With r²SCAN, we obtain for tetragonal LuLaMgO4 (I4mm) (P = 12 GPa) a relative volume change of -6.458 %. With PBE+D3(BJ), we obtain for rhombohedral Bi2STe2 (R3m) (P = 4.5 GPa) a relative volume change of -8.054 %.